DFT results

DFT (r2SCAN) run on ZrRh4Zn2Ga (101) surface (space group P4/mmm), outermost layer Rh, subsurface 2 Zn finished: workfunction = 4.70 eV